Calculated properties

## LaYCu$_{2}$As$_{4}$ (P4mm)
r²SCAN results
average Bader volume per La atom: 21.2 Å3
average Bader volume per Y atom: 15.1 Å3
average Bader volume per Cu atom: 13.1 Å3
average Bader volume per As atom: 23.9 Å3

## BaLaAuTeS$_{2}$ (Cmcm)
r2SCAN+rVV10 results
average Bader volume per Ba atom: 28.2 Å3
average Bader volume per La atom: 21.4 Å3
average Bader volume per Au atom: 24.0 Å3
average Bader volume per Te atom: 39.2 Å3
average Bader volume per S atom: 33.0 Å3

## AuLi10N3 (#187)
r²SCAN results
average Bader volume per Li atom: 3.6 Å3
average Bader volume per Au atom: 46.1 Å3
average Bader volume per N atom: 31.4 Å3

## grattarolaite (Fe3O3(PO4)) (R3m)
r2SCAN+U results
average Bader volume per Fe atom: 8.6 Å3
average Bader volume per P atom: 2.7 Å3
average Bader volume per O atom: 14.2 Å3

## V$_{2}$W$_{6}$Al (C2/m)
r²SCAN results
average Bader volume per V atom: 10.6 Å3
average Bader volume per W atom: 17.9 Å3
average Bader volume per Al atom: 8.6 Å3

## Sc$_{5}$Rh$_{3}$ (Cmmm)
r²SCAN results
average Bader volume per Sc atom: 11.6 Å3
average Bader volume per Rh atom: 28.8 Å3

## Ca$_{3}$Pd$_{5}$Al$_{6}$ (Pmmn)
r²SCAN results
average Bader volume per Ca atom: 13.2 Å3
average Bader volume per Pd atom: 30.0 Å3
average Bader volume per Al atom: 11.3 Å3

## Gd$_{2}$B$_{3}$C$_{2}$ (Cmmm)
r²SCAN results
average Bader volume per Gd atom: 16.3 Å3
average Bader volume per B atom: 7.4 Å3
average Bader volume per C atom: 16.2 Å3

## Pt$_{2}$ZrO$_{6}$ (P$\bar{3}$1m)
r²SCAN results
average Bader volume per Pt atom: 12.3 Å3
average Bader volume per Zr atom: 10.5 Å3
average Bader volume per O atom: 11.4 Å3

## lead(II) titanate (C2/c)
r²SCAN results
average Bader volume per Pb atom: 27.8 Å3
average Bader volume per Ti atom: 7.0 Å3
average Bader volume per O atom: 14.2 Å3

## Ca5Al4 (C2/m)
r²SCAN results
average Bader volume per Ca atom: 17.4 Å3
average Bader volume per Al atom: 44.5 Å3

## Tl$_{4}$Ca$_{3}$F$_{10}$ (I4/mmm)
r²SCAN results
average Bader volume per Tl atom: 29.8 Å3
average Bader volume per Ca atom: 11.1 Å3
average Bader volume per F atom: 15.8 Å3